Simulation summary

adsorbate-free Cu(111), Si atom (in BrH2Si; bonded to 2 H and Br, and to 3 Cu of the surface) of reacted SiH2Br2 (split into BrH2Si (on Cu) and Br (on Cu)), areal coverage of 1.14 per square nanometer by r²SCAN ΔSCF on r²SCAN+rVV10 geometries (remark: not checked against measurements; other products may be lower) => core-level Si 2p3/2 binding-energy shift (relative to Si bonded to 2 H and 2 Br in gaseous SiH2Br2, after adding the adsorbate-free surface's work function) -3.44 eV, initial-state part of the Si 2p3/2 shift (relative to Si bonded to 2 H and 2 Br in gaseous SiH2Br2, after adding the adsorbate-free surface's work function) -0.38 eV, final-state (screening) part of the Si 2p3/2 shift (relative to Si bonded to 2 H and 2 Br in gaseous SiH2Br2, after adding the adsorbate-free surface's work function) -3.06 eV
HfO2(001) (monoclinic, fluorinated, bridging F: 7.6 nm⁻²), Si atom (bonded to 4 F, and to O of the surface) of intact adsorbed SiF4, areal coverage of 0.95 per square nanometer by PBEsol ΔSCF on r²SCAN+rVV10 geometries (remark: not checked against measurements; one of several forms of this termination; the surface is metastable, as it has a lower form; at best metastable, as a reacted form is lower) => core-level Si 2p3/2 binding-energy shift (relative to Si bonded to 4 F in gaseous SiF4) -2.14 eV
adsorbate-free Pt(111), Si atom (in SiH; bonded to H, and to 3 Pt of the surface; one of 2 alike) of reacted Si2H6 (split into 2 × SiH (on Pt) and 4 × H (on Pt)), areal coverage of 0.94 per square nanometer by PBEsol ΔSCF on r²SCAN+rVV10 geometries (remark: not checked against measurements; other products may be lower) => core-level Si 2p3/2 binding-energy shift (relative to Si bonded to 3 H and Si in gaseous Si2H6, after adding the adsorbate-free surface's work function) -0.99 eV
bare TiN(100), Si atom (bonded to 3 H and N, and to N of the surface) of intact adsorbed SiH3(NMe2), coverage 0.86 per nm² by PBEsol ΔSCF on r²SCAN+rVV10 geometries (remark: not checked against measurements) => core-level Si 2p3/2 binding-energy shift (relative to Si bonded to 3 H and N in gaseous SiH3(NMe2), after adding the adsorbate-free surface's work function) -2.30 eV
bare Rh(111), Si atom (bonded to 2 C and 2 Cl) of intact adsorbed SiMe2Cl2, coverage 1.01 per nm² by r²SCAN ΔSCF on r²SCAN+rVV10 geometries (remark: not checked against measurements; at best metastable, as a reacted form is lower) => core-level Si 2p3/2 binding-energy shift (relative to Si bonded to 2 C and 2 Cl in gaseous SiMe2Cl2, after adding the adsorbate-free surface's work function) -0.65 eV, initial-state part of the Si 2p3/2 shift (relative to Si bonded to 2 C and 2 Cl in gaseous SiMe2Cl2, after adding the adsorbate-free surface's work function) 1.54 eV, final-state (screening) part of the Si 2p3/2 shift (relative to Si bonded to 2 C and 2 Cl in gaseous SiMe2Cl2, after adding the adsorbate-free surface's work function) -2.19 eV
bare NiSi(010), in the setting Pnma, whose b is the shortest axis, Si atom (bonded to 4 I, and to Si of the surface) of intact adsorbed SiI4, coverage 0.89 per nm² by RPBE ΔSCF on r²SCAN+rVV10 geometries (remark: not checked against measurements; the thin slab distorts; the surface is metastable, as it has a lower form; partly dissociated, with a bond stretched by over 18%; at best metastable, as a reacted form is lower) => core-level Si 2p3/2 binding-energy shift (relative to Si bonded to 4 I in gaseous SiI4, after adding the adsorbate-free surface's work function) -3.23 eV
gaseous silicon dichloride (SiCl2), Si atom (bonded to 2 Cl), isolated molecule by CCSD(T) with a fixed core hole on r²SCAN+rVV10 geometries => core-level Si 2p3/2 binding-energy shift (relative to Si bonded to 4 H in gaseous SiH4) 1.97 eV
pristine GaN (10-10) facet, Si atom (bonded to 3 Cl and Si) of intact adsorbed Si2Cl6, areal coverage of 1.01 per square nanometer by PBEsol ΔSCF on r²SCAN+rVV10 geometries (remark: not checked against measurements; partly dissociated, with a bond stretched by over 18%; at best metastable, as a reacted form is lower) => core-level Si 2p3/2 binding-energy shift (relative to Si bonded to 3 Cl and Si in gaseous Si2Cl6) -1.47 eV